According to DFT (r2SCAN), Ni substituting for Al at the Σ5 (310)[001] symmetric tilt grain boundary in NiAl with the CsCl structure (most stable position, 1 antisite/0.78 nm²) has a shortest Ni-Al distance from the antisite atom of 2.34 Å, a shortest Ni-Ni distance from the antisite atom of 2.47 Å and a Voronoi volume of the Ni antisite atom of 12.5 Å³.